{"formula": "As2BaO8Ti", "sg": "C2/m, No. 12", "xc": "AM05", "calculated electronic band gap [eV]": 2.64}
{"formula": "GaAl4P5", "sg": "R3m", "case": "on the lattice of GaAl4As5", "xc": "HSE06", "calculated electronic band gap [eV]": 2.41}